TiTaMn (I4mm) by r2SCAN -> nearest neighbours (Ta–Mn) 2.60 Å, nearest neighbours (Ti–Mn) 2.61 Å
Pd<sub>2</sub>ZnIn (Fm-3m, #225) by r2SCAN -> nearest neighbours (Pd–In) 2.73 Å, nearest neighbours (Pd–Zn) 2.73 Å
PrPd2Si (Pnma) by r2SCAN -> nearest neighbours (Pd–Si) 2.52 Å, nearest neighbours (Pr–Pd) 3.00 Å
zinc pyrophosphate (P-1, #2) by r2SCAN -> nearest neighbours (P–O) 1.51 Å, nearest neighbours (Zn–O) 1.93 Å